Simulation summary

We ran PBEsol on HSE06 geometries on a Fe atom occupying an Al lattice site in w-AlN (q = 0, S = 5/2, approximately C_3v symmetry) and found that its net spin on all the Al atoms is 0.19 electrons, its net spin on all the Fe atoms is 3.81 electrons and its net spin on all the N atoms is 0.99 electrons.
We ran PBEsol on HSE06 geometries on a pair made of an Y atom occupying an Al lattice site and a C atom occupying an Al lattice site in corundum (Al<sub>2</sub>O<sub>3</sub>) (defect charge +2, electron spin 1/2, point symmetry ~C1) and found that its net spin on all the Al atoms is -0.01 electrons, its net spin on all the C atoms is 0.00 electrons, its net spin on all the O atoms is 1.00 electrons and its net spin on all the Y atoms is 0.01 electrons.